First-principles data

Si dangling-bond center (•Si≡N3) with its Si replaced by P near the interface between SiO2 and the underlying Si3N4, 6.8 Å into the a-Si3N4 from interface 1 / TASK (remark: one site in one model; the same calculation in HSE06 missed its lab check) / (+2/0) charge transition level above the VBM of amorphous Si3N4: 1.20 eV / (0/-2) charge transition level above the VBM of amorphous Si3N4: 2.78 eV